Calculated properties

## Cd3InS4 (I-42m, No. 121)
GGA-PBEsol results
bulk modulus B: 56 GPa

## SrThV2O8 (I-4, No. 82)
r2SCAN+U results
shear modulus G: 52 GPa
Young's modulus: 139 GPa

## (041) Li4ZnGa2 surface (Cmcm, No. 63)
r²SCAN results
E_vac − EF: 2.82 eV

## In2SbSe2 (C2/m, No. 12)
r2SCAN+rVV10 results
E_f: -0.52 eV atom⁻¹

## In4S3 (Pnnm, No. 58)
r2SCAN+rVV10 results
bulk modulus B: 36 GPa

## (001) Tb2OBr3 surface (C2/m, No. 12)
r2SCAN+rVV10 results
specific surface energy: 0.22 J/m2

## W2Mo2P3Te2 (R3m, No. 160), spin-orbit: if heavy
the Boltzmann equation for a metal (on r2SCAN's electron-phonon coupling, with PBEsol's spin-orbit correction) results
phonon contribution to the electrical resistivity at 300 K at the r2SCAN level, with any spin-orbit coupling (SOC) correction included: 31.69 μΩ·cm
phonon contribution to the resistivity at T = 300 K along the best-conducting axis: 21.15 μΩ·cm
ratio of the resistivity along the least conductive direction to that along the most conductive: 450.96
electron mean free path λ at 300 K (r2SCAN, with any SOC correction): 9.0 nm
Drude relaxation time at 300 K (r2SCAN, with any spin-orbit correction): 17.7 fs
line resistivity at 8 nm linewidth and 300 K (square cross-section, r2SCAN with any spin-orbit coupling correction): 33.5 μΩ·cm

## W7N (Amm2, No. 38)
phonons alone in r2SCAN, at 300 K results
mean free path of conduction electrons at 300 K with the r2SCAN meta-GGA: 6.4 nm